Relaxed structures from a DFT study of Sn on Zn's site near the interface of amorphous Al2O3 on amorphous InGaZn4O7

They can include metastable forms and reference structures, such as a clean host or a free molecule. Learned potentials proposed many of the starting structures, and made any amorphous part.

A periodic cell (Al104Ga22In22O310SnZn87, charge +1, net moment 1 μB), relaxed in HSE06:
546
Lattice="11 11 0 -11 11 0 0 0 25.5228" pbc="T T T"
Al 3.618 12.347 0.03
Al -7.368 12.375 0.034
Zn 3.565 15.385 0.049
Zn 3.601 4.412 0.054
O -2.435 7.753 0.165
Zn 0.556 12.341 0.196
O -5.46 14.905 0.164
O 5.516 14.887 0.168
O -2.421 18.77 0.158
Al -0.305 4.58 0.334
Al -0.311 15.586 0.328
Zn 2.252 17.962 0.335
Zn 2.229 6.998 0.383
Zn -0.481 7.905 0.431
Zn -5.884 8.629 0.371
Zn 5.084 8.629 0.355
Ga -4.355 11.495 0.5
Ga 6.646 11.5 0.49
Zn -0.489 18.881 0.463
O -3.995 9.724 0.564
O 7.023 9.737 0.555
In -3.419 5.821 0.666
In -3.427 16.821 0.661
O -7.779 8.845 0.754
O 3.2 8.849 0.766
O 3.003 5.625 1.42
O -4.982 7.194 1.422
O 6.015 7.208 1.405
Zn -2.376 13.286 1.423
Zn 8.589 13.305 1.439
O 2.995 16.623 1.422
O -7.029 12.871 1.687
O 3.953 12.864 1.688
O -0.567 1.524 1.771
O -0.562 12.556 1.832
O -3.235 3.987 2.069
O -0.111 4.463 2.103
O 0.874 7.599 2.086
In -3.244 8.448 2.107
In 7.747 8.456 2.1
O -4.129 12.358 2.104
O 6.865 12.367 2.091
O -3.219 14.977 2.06
O -0.125 15.488 2.109
O 0.852 18.628 2.068
In -5.267 14.2 2.269
In 5.704 14.201 2.27
Zn 4.469 6.533 2.38
Zn 4.464 17.527 2.384
O -2.328 6.581 2.54
O -2.346 17.588 2.53
Zn 1.372 5.702 2.575
Zn -8.628 8.913 2.609
Zn 2.367 8.916 2.618
Zn 1.359 16.719 2.567
Zn -0.264 10.897 2.816
O -1.461 9.362 2.937
O -9.296 10.703 2.922
Zn 10.768 10.898 2.855
O -1.462 20.378 2.931
O 1.686 10.695 3.013
Ga -7.941 11.965 3.038
Ga 3.052 11.966 3.05
Zn 0.359 2.793 3.126
Zn 0.338 13.801 3.153
O 4.879 4.88 3.301
O 4.86 15.878 3.314
Zn -0.506 7.7 3.54
In -2.062 4.827 3.648
O -7.215 7.921 3.614
O 3.794 7.919 3.616
O -4.049 9.574 3.625
O 6.949 9.586 3.618
In -2.059 15.832 3.635
Zn -0.509 18.721 3.554
O 2.187 2.452 3.786
O -6.596 11.02 3.839
O 4.404 11.025 3.841
O 2.181 13.46 3.792
Zn -4.692 11.643 3.855
Zn 6.306 11.652 3.853
O 1.968 5.46 4.441
Zn -5.719 8.946 4.443
Zn 5.283 8.949 4.439
O -5.454 13.548 4.361
O 5.564 13.547 4.357
O 1.952 16.477 4.439
In 3.449 3.858 4.632
Ga -2.368 10.002 4.583
Ga 8.626 10.008 4.575
In 3.423 14.871 4.648
O -0.782 3.383 4.661
O -0.791 14.399 4.68
Zn -5.253 5.717 4.843
O -0.738 11.152 4.791
O 10.273 11.16 4.792
Zn -5.248 16.72 4.837
O 0.916 8.369 4.862
O 0.907 19.38 4.871
O -1.026 6.285 5.016
O -1.033 17.298 5.011
Zn 2.607 7.318 5.078
Zn 2.598 18.329 5.08
O -3.422 5.027 5.284
Zn 0.966 10.301 5.295
O 7.671 11.422 5.348
O -3.42 16.028 5.278
Zn -10.079 10.289 5.401
O -3.338 11.411 5.355
O -4.667 7.371 5.563
O 6.335 7.374 5.558
In 0.395 4.82 5.73
O -2.074 8.604 5.743
Zn -6.745 11.483 5.721
Zn 4.256 11.476 5.727
In 0.386 15.827 5.733
O -2.075 19.614 5.734
Ga -2.892 6.861 5.908
Zn -1.588 12.536 5.939
Zn 9.416 12.554 5.932
Ga -2.892 17.866 5.899
O 4.643 4.64 6.086
O 4.639 15.635 6.091
O -5.934 9.743 6.203
O 5.085 9.747 6.197
O -8.589 11.233 6.222
O 2.409 11.231 6.212
In -4.554 14.222 6.186
In 6.444 14.219 6.187
In -0.273 7.91 6.596
In -0.288 18.898 6.611
O 1.813 3.592 6.68
O 1.814 14.593 6.672
O 3.242 7.736 6.849
O 3.239 18.734 6.85
Zn -4.381 10.806 6.914
Zn 6.63 10.81 6.911
O -5.631 12.461 7.02
O 5.373 12.46 7.021
Zn 1.525 12.67 7.042
Zn 1.532 1.675 7.054
O -2.814 13.456 7.143
O 8.189 13.46 7.143
Zn -5.664 8.137 7.242
Zn 5.327 8.142 7.237
O 0.564 6.15 7.421
O 0.717 9.492 7.431
Zn -8.194 9.593 7.448
O 0.564 17.146 7.426
O 0.711 20.497 7.424
Zn 2.775 9.593 7.451
O -0.295 1.474 7.594
O -0.297 12.476 7.595
O -2.256 6.92 7.721
O -2.243 17.935 7.713
Zn 4.688 5.123 7.974
Zn 4.688 16.116 7.98
Zn 2.329 6.789 8.236
O -4.742 15.048 8.192
O 6.259 15.044 8.193
Zn 2.333 17.785 8.239
O -4.24 9.634 8.442
O 6.766 9.648 8.446
Ga 1.975 3.848 8.537
O -5.397 6.756 8.542
O 5.609 6.761 8.537
Ga 1.974 14.842 8.532
Zn -1.293 2.86 8.553
Zn 0.039 10.832 8.644
Zn -6.758 12.194 8.585
Zn 4.241 12.188 8.582
Zn -1.293 13.861 8.552
Zn 0.041 21.836 8.652
Zn -3.688 5.629 8.845
Zn -4 13.375 8.809
Zn 6.999 13.372 8.809
Zn -3.689 16.631 8.847
O -7.156 10.311 8.934
O 3.838 10.306 8.926
O -8.435 13.133 8.905
O 2.562 13.127 8.897
Zn -0.745 5.719 8.967
Zn -0.741 16.716 8.975
O 3.123 5.132 9.121
In -2.669 8.517 9.145
In 8.329 8.523 9.147
O 3.118 16.128 9.121
O -2.208 4.47 9.346
O -2.207 15.473 9.343
O 0.401 4.013 9.431
O 0.402 15.009 9.431
O -1.491 10.129 9.695
O 9.514 10.129 9.7
O 2.345 7.756 9.847
O 2.343 18.76 9.844
O -5.307 12.409 9.937
O 5.689 12.406 9.937
Zn -5.295 10.242 10.093
Zn 5.706 10.246 10.094
O -2.433 13.047 10.081
O 8.566 13.045 10.081
O 1.175 10.965 10.249
O -0.545 7.129 10.273
O -9.822 10.966 10.252
O -0.541 18.129 10.274
O -3.456 7.092 10.415
Zn -5.465 7.276 10.406
Zn 5.534 7.28 10.401
O -3.454 18.091 10.412
In -8.146 9.616 10.699
In 2.852 9.616 10.695
Ga -2.429 11.375 10.824
Ga 8.574 11.375 10.828
In -8.852 12.693 10.985
In 2.145 12.691 10.979
Ga -2.573 3.679 11.114
Ga 1.095 7.268 11.068
Ga -2.569 14.68 11.115
Ga 1.098 18.268 11.069
Zn 3.477 5.104 11.242
O -6.235 8.842 11.244
O 4.766 8.846 11.241
Zn 3.478 16.101 11.243
Zn 0.411 4.402 11.397
Zn -0.21 9.973 11.402
O -3.814 10.38 11.365
O 7.189 10.378 11.366
Ga -5.589 13.473 11.399
Ga 5.406 13.47 11.4
O -4.387 14.894 11.361
O 6.609 14.891 11.363
Zn 0.415 15.401 11.399
Zn -0.208 20.974 11.407
O -7.29 14.182 11.505
O 3.705 14.178 11.498
Zn -2.012 6.958 11.734
Zn -2.009 17.959 11.733
O -1.398 4.933 11.85
O -7.519 11.318 11.827
O 3.477 11.316 11.826
O -1.394 15.935 11.848
O 4.952 6.146 11.947
O -6.049 6.142 11.951
O 1.204 8.816 12.048
O 1.714 5.775 12.053
O 1.716 16.775 12.054
O 1.207 19.815 12.05
O 0.735 2.658 12.163
O -1.204 11.427 12.172
O 9.801 11.431 12.174
O 0.734 13.655 12.161
O -1.587 8.653 12.655
O -1.584 19.654 12.655
Zn -4.527 5.296 12.787
Zn -4.525 16.3 12.783
O -2.537 2.633 12.894
O -2.532 13.638 12.896
Zn -6.262 7.852 12.985
Zn 4.734 7.854 12.981
Zn -3.246 9.587 13.03
Zn 7.754 9.584 13.03
Ga -0.807 1.978 13.131
O -5.365 12.632 13.136
O 5.629 12.631 13.138
Ga -0.806 12.972 13.127
Al -6.88 11.539 13.425
Al 4.113 11.538 13.425
O -2.999 6.239 13.619
O -2.996 17.24 13.616
Zn 0.03 8.584 13.699
Zn 0.031 19.58 13.699
Zn -1.332 5.288 13.802
Zn -1.329 16.287 13.802
O 3.013 7.54 13.889
O 3.016 18.54 13.89
Al 2.013 6.078 14.037
Al 2.018 17.078 14.04
O -4.655 8.328 14.111
O 6.345 8.33 14.105
Ga -3.88 13.422 14.118
Ga 7.117 13.418 14.118
Zn -6.688 14.259 14.081
Zn 4.312 14.254 14.091
Zn 1.571 2.695 14.152
O 2.731 4.438 14.235
O 0.23 6.673 14.24
Zn 1.567 13.698 14.155
O 2.734 15.438 14.24
O 0.236 17.673 14.245
O -6.769 9.992 14.343
O 4.227 9.99 14.344
O -7.808 12.667 14.294
O 3.187 12.667 14.295
O -4.811 15.067 14.342
O 6.188 15.064 14.347
O 0.196 1.254 14.433
O -0.46 3.739 14.396
O 0.194 12.253 14.432
O -0.451 14.744 14.4
O -3.782 10.637 14.617
O 7.217 10.639 14.615
O 1.243 20.633 14.85
O 1.242 9.633 14.853
Al -3.431 7.316 14.978
Al -8.139 8.928 14.951
Al 2.859 8.924 14.955
Al -3.433 18.317 14.975
Al -5.206 9.762 15.256
Al 5.792 9.764 15.251
Al -10.629 11.006 15.568
Al 0.371 11.008 15.57
O -3.202 12.887 15.773
O 7.797 12.887 15.775
O -1.964 7.832 15.852
O -1.97 18.836 15.85
O 4.348 5.693 16.015
O 1.828 6.013 15.997
O -1.282 10.427 15.971
O 9.717 10.43 15.973
Al -2.871 11.181 15.989
Al 8.127 11.181 15.988
O 4.353 16.692 16.021
O 1.838 17.016 16.003
Al -0.239 3.78 16.111
Al 2.966 4.442 16.146
Al 0.193 6.71 16.062
Al -0.234 14.784 16.116
Al -5.105 15.776 16.058
Al 5.898 15.774 16.063
Al 0.204 17.711 16.067
O -4.177 6.371 16.24
O -6.407 14.248 16.163
O 4.592 14.246 16.171
Al 2.969 15.44 16.154
O -4.185 17.375 16.233
O 1.494 3.265 16.262
O 1.498 14.268 16.269
O -0.897 5.423 16.591
O -7.816 8.421 16.597
O 3.18 8.411 16.6
O -5.669 11.164 16.559
O 5.329 11.166 16.557
O -0.892 16.429 16.594
O -4.649 8.896 16.705
O 6.345 8.897 16.7
O -3.606 4.155 16.986
Al -1.269 8.966 16.972
O -3.604 15.159 16.98
Al -1.269 19.966 16.968
O 0.328 8.187 17.076
O -10.085 11.54 17.071
O 0.909 11.55 17.071
Al -6.157 12.785 17.108
Al 4.841 12.783 17.119
O 0.331 19.193 17.075
O -1.149 2.878 17.246
O -1.15 13.886 17.249
Al 3.502 6.496 17.403
Al 3.506 17.495 17.408
Al 1.619 2.006 17.526
Al -2.458 5.373 17.537
Al 1.619 13.01 17.537
Al -3.036 13.541 17.523
Al 7.963 13.539 17.526
Al -2.453 16.371 17.538
O -3.266 11.003 17.732
O 7.73 11.003 17.731
Al -4.582 7.456 17.798
Al 6.415 7.454 17.791
Al 1.917 8.646 17.835
Al 1.924 19.655 17.831
O 3.068 4.729 17.931
O -7.713 12.542 17.939
O 3.285 12.538 17.949
O 3.071 15.731 17.94
Al -4.922 10.242 17.974
Al 6.072 10.238 17.968
O -4.832 13.337 18.208
O 6.169 13.334 18.216
O -5.983 6.567 18.445
O 5.013 6.568 18.44
O -3.224 6.595 18.574
O 2.411 7.19 18.63
O -3.225 17.596 18.567
O 2.417 18.2 18.629
O -1.514 9.432 18.672
O -1.519 20.431 18.67
O -8.78 10.036 18.847
O 2.206 10.03 18.843
O 1.092 2.942 18.923
O 1.093 13.947 18.933
Al -0.801 3.075 19.093
O -1.831 4.574 19.098
O -5.01 8.824 19.085
O 5.991 8.822 19.081
O -2.21 12.897 19.083
O 8.794 12.894 19.087
Al -0.806 14.076 19.1
O -1.834 15.579 19.098
Al -2.062 11.137 19.235
Al 8.926 11.133 19.227
Al 3.317 11.334 19.245
Al -7.676 11.352 19.244
O -5.92 11.13 19.322
O 5.077 11.123 19.314
Al 2.505 4.18 19.475
Al 2.508 15.184 19.487
Al -5.264 14.099 19.716
Al 5.739 14.102 19.724
O -4.551 4.694 20.063
O 1.144 5.281 20.085
Al -2.817 5.626 20.148
Al -5.811 5.935 20.082
Al 5.188 5.934 20.076
Al -0.995 8.506 20.065
O -7.062 14.108 20.104
O 3.945 14.115 20.114
O -4.554 15.692 20.054
O 1.139 16.295 20.078
Al -2.828 16.625 20.144
O 0.727 19.41 20.15
Al -0.997 19.503 20.058
O 0.731 8.406 20.161
Al 2.029 6.956 20.337
O -0.327 11.248 20.267
O 10.67 11.244 20.26
Al 2.032 17.955 20.333
Al -9.821 10.145 20.403
Al 1.177 10.142 20.426
O -1.669 6.999 20.464
O -1.681 18.004 20.466
O 3.574 5.572 20.644
Al -5.952 8.645 20.57
Al 5.047 8.64 20.566
O -3.242 10.813 20.559
O 7.756 10.811 20.562
O 3.569 16.586 20.646
Al -4.896 11.346 20.843
Al 6.094 11.338 20.83
O 2.447 11.415 20.789
O -8.578 11.45 20.781
O -0.456 3.014 20.945
O -0.475 14.027 20.941
O -7.683 8.339 20.978
O 3.321 8.327 20.978
O -5.101 13.066 21.143
O 5.905 13.058 21.145
O -5.15 7.158 21.198
O 5.859 7.155 21.189
Al 0.574 4.349 21.431
Al 0.568 15.352 21.419
Al -0.271 1.412 21.646
O -1.481 9.185 21.647
O -1.466 20.198 21.644
O -5.7 9.995 21.656
O 5.307 9.987 21.655
Al -0.256 12.426 21.665
Al -6.741 13.635 21.842
Al 4.262 13.628 21.848
O -2.615 5.545 22.021
O 2.184 14.767 22.048
O -2.632 16.545 22.021
O 2.183 3.721 22.055
O 1.843 6.629 22.14
O 1.836 17.648 22.142
Al -1.97 7.298 22.185
Al -2.588 10.49 22.225
Al 8.394 10.482 22.228
Al -1.982 18.279 22.186
O -10.036 10.072 22.341
O 0.95 10.074 22.364
Al 3.299 5.343 22.502
O -1.762 12.128 22.528
O 9.238 12.13 22.537
Al 3.283 16.33 22.508
Al -8.621 11.294 22.558
Al 2.348 11.32 22.58
Al -8.022 8.056 22.737
Al 2.985 8.067 22.745
O 3.96 12.146 22.771
O -7.048 12.152 22.767
O -6.282 15.083 22.816
O 4.713 15.078 22.82
O 1.069 12.621 22.923
O 1.028 1.568 23.024
O -0.204 4.792 22.976
O -3.364 7.926 23.009
O 7.638 7.956 22.994
O -4.157 11.322 23.003
O 6.848 11.309 23.012
O -0.218 15.819 22.953
Al -5.023 7.214 23.084
Al 5.981 7.222 23.076
O -6.792 6.824 23.175
O 4.22 6.826 23.163
Al -2.048 4.588 23.343
O -0.56 7.486 23.265
Al -2.047 15.582 23.338
O -0.566 18.487 23.265
Al -0.387 20.285 23.293
Al -0.382 9.304 23.367
Al -5.905 10.563 23.382
Al 5.068 10.564 23.377
O -3.44 14.377 23.399
O 7.549 14.383 23.4
O -7.728 9.842 23.47
O 3.263 9.841 23.477
Al 7.881 12.666 23.539
Al -3.095 12.657 23.552
Al 0.812 17.341 23.642
Al 0.828 6.365 23.652
Al 1.69 3.324 23.785
Al 1.646 14.261 23.767
O -2.032 9.943 23.89
O 8.992 9.945 23.889
Al -4.948 15.224 23.994
Al 6.036 15.22 24.006
O 2.288 5.096 24.084
O -5.241 8.867 24.08
O 5.76 8.867 24.083
O 2.275 16.099 24.088
O -4.455 5.876 24.215
O 1.943 7.864 24.213
O -4.447 16.885 24.2
O 1.912 18.894 24.212
Al -3.292 8.885 24.546
Al 7.708 8.897 24.546
O 3.016 13.74 24.758
O -7.956 13.761 24.757
Al -8.818 9.561 24.978
Al 2.119 9.573 24.991
O 0.325 20.633 25.033
O 0.423 3.13 25.105
O -1.916 4.714 25.126
O 0.3 9.526 25.076
O -5.958 11.411 25.078
O 5.05 11.415 25.074
O 0.391 14.166 25.088
O -1.921 15.75 25.116
Sn 0.197 1.03 25.275
O -2.985 12.472 25.274
O 8.039 12.473 25.264
O 0.348 6.142 25.413
O -8.834 11.348 25.447
O 0.345 17.157 25.41
O 2.172 11.325 25.47
